First-principles data

## tetragonal strontium titanium trioxide, substitutional Ag impurity at the Ti site (Ag(Ti)), charge -1, spin 1, about C1 symmetry, nucleus: Ag with 6 O at 2.07 to 2.09 Å, part of the defect and with the most spin
DD-PBE0 on HSE06 geometries results
remark: transition-metal guests' couplings missed their lab check; some of the distortion may be the host's own; the orbital term is left out, and may be large
anisotropic ¹⁰⁷Ag hyperfine constant b (A∥ = a + 2b): 0.29 MHz

## β-trisilicon tetranitride, substitutional Ag impurity at the Si site (Ag(Si)), charge 0, spin 3/2, about Cs symmetry, nucleus: Ag with 4 N at 1.97 to 2.05 Å, part of the defect, 1.97 Å from the atom with the most spin
DFT-HSE06 results
remark: transition-metal guests' couplings missed their lab check; the orbital term is left out, and may be large
anisotropic ¹⁰⁷Ag hyperfine constant b (A∥ = a + 2b): -6.18 MHz